Calculated properties

formula  space group  case  experimental value  functional  remark  result
TiNiSi4  F222  at 10 GPa  -  PBEsol  -  longest distance from Si to its first shell of neighbours 2.619 Å; change in volume -5.844 %
BaNiS2  P4/nmm  +2% uniaxial strain along [001], other dimensions held  -  PET-MAD-S 1.6 (machine-learned potential)  -  energy relative to the unstrained cell 2.403 meV/atom; uniaxial stress, positive in tension 1.718 GPa
BeBrCl  Pbam  -2% uniaxial strain along [001]  -  PBE+D3(BJ)  -  calculated band gap 5.7 eV
Mo2Ag2Cu  I4mm  -  -  RPBE  -  formation energy 0.4 eV per atom
TaZr2N3  I4/mmm  -  -  PBEsol  -  formation energy -1.7 eV per atom
SnGeSTe  R3m  +2.25% shear strain between [1-100] and [0001]  -  SCAN  -  calculated smallest direct gap 0.385 eV
Ta2GaC MAX phase  P63/mmc  -0.5% uniaxial strain along [0001]  unstrained Ta2GaC (MAX phase, P63/mmc): a = 3.1, c = 13.57 Å; unstrained Ta2GaC (P63/mmc): density = 13.05 g/cm³ (theoretical density from lattice parameters)  PBE  -  lattice constant a 3.127 Å; lattice constant c 13.56 Å; density 12.83 g/cm³; mean distance to the nearest neighbour 2.341 Å; shortest distance from C to its first shell of neighbours 2.183 Å; longest distance from C to its first shell of neighbours 2.183 Å
B2 MgAg  Pm-3m  -  -  PBEsol  without LO-TO splitting  highest zone-center phonon frequency 210 cm⁻¹
Al4Sb3As  P-43m  -  -  PBE  -  bulk modulus 53 GPa
Ag2SnBr6  Fm-3m  -  -  r2SCAN  -  density 5.019 g/cm³; mean distance to the nearest neighbour 2.816 Å; lattice constant a 10.25 Å; mean distance from the Ag site to its 12 nearest neighbours 3.624 Å
Mo3ReS8  Pmm2  -  -  GFN1-xTB (tight binding)  doubtful: it relaxed to a cell whose proportions differ from the given one's by over 8%  volume 18 Å³ per atom
zinc-blende CdTe  F-43m  -  -  LDA  -  energy relative to the wurtzite structure -2.41 meV/atom
TaGe2  I4/mmm  -  -  PBEsol  -  lowest optical phonon at the zone centre (negative if imaginary) 166.8 cm⁻¹
HfTi3O8  Immm  -  -  PBEsol  -  calculated band gap 2.0 eV
Te2SiO6  P21/c  -  -  SevenNet-l3i5 (machine-learned potential)  -  shear modulus (Hill average) 25.87 GPa; Young's modulus (Hill average) 62.97 GPa; Poisson's ratio (Hill average) 0.217; longitudinal speed of sound in a polycrystal 3.858 km/s; transverse speed of sound in a polycrystal 2.319 km/s; elastic Debye temperature 312.8 K
hcp Ru  -  +2.25% biaxial strain in the (0001) plane  -  GFN1-xTB (tight binding)  -  lowest optical phonon at the zone centre (negative if imaginary) 152.3 cm⁻¹
Al2InGaS6  P-6m2  -  -  HSE06  -  calculated band gap 1.2 eV
InAlGa2As2Bi2  Pm  -  -  PBEsol  -  volume 28 Å³ per atom
α-GaAsO4  -  -0.8% uniaxial strain along [11-20]  -  PBE  -  calculated smallest direct gap 3.236 eV
Na2Li3F5  I4/mmm  -3% biaxial strain in the (001) plane  -  PW91  -  mean electron effective mass 0.83 electron masses
Li2ZrMoO6  R3  -  -  PBE  -  volume 11 Å³ per atom
α-NaOH  Cmcm  -1.5% uniaxial strain along [100]  -  WC  doubtful  hole mass (harmonic mean over directions) 2.188 m_e
Hf2ZrWSi4  Pmmm  at 12 GPa  -  r2SCAN  -  volume 16 Å³ per atom
K2TaBiO6  Fm-3m  -  -  r2SCAN  doubtful  hole mass (harmonic mean over directions) 1.425 m_e
Ge5Si3  P3m1  +0.8% uniaxial strain along [1-100]  -  PBEsol  -  volume 22 Å³ per atom
TaMoSe4  P-6m2  -1.2% uniaxial strain along [1-100]  -  PBE+D3(BJ)  -  lattice constant a 3.325 Å; lattice constant c 12.68 Å; density 8.047 g/cm³; mean distance to the nearest neighbour 2.551 Å; shortest distance from Se to its first shell of neighbours 2.531 Å; longest distance from Se to its first shell of neighbours 2.580 Å
Sn3GeO4  Cm  -  -  rev-vdW-DF2  -  volume 17 Å³ per atom
Al4Se3S  P3m1  +3% biaxial strain in the (0001) plane, other dimensions held  -  PBE+D3(BJ)  -  mean distance to the nearest neighbour 2.451 Å; shortest distance from Al to its first shell of neighbours 2.388 Å; longest distance from Al to its first shell of neighbours 2.568 Å
Ba2InTaO6  P4/mmm  -1% biaxial strain in the (110) plane  -  PBEsol  -  volume 14 Å³ per atom
Fe2CuPt3Ni2  Pmmm  -  -  PBEsol  not the ground state  net magnetic moment 1.1 μB per atom
KCdBi  P4/nmm  -  -  PBEsol+D3(BJ)  -  volume 30 Å³ per atom
InYO3  P3m1  -  -  MACE-MPA-0 (machine-learned potential)  -  formation energy -2.6 eV per atom